crystal & symmetry & system & method & result \\
\hline
rhombohedral ordered Sc$_{0.5}$Ga$_{0.5}$N & R$\bar{3}$m & Ge-for-Ga substitution, 1 out of 7 & MACE-MPA-0 (machine-learned potential) & substitution energy 1.52 eV \\
orthorhombic K$_{3}$B$_{2}$Ta$_{2}$NbO$_{12}$ & Amm2 & neutral B self-interstitial, 40 atoms per supercell & SCAN & calculated maximum gap around the Fermi energy 2.436 eV; calculated electronic gap between occupied and empty levels 0.000 eV \\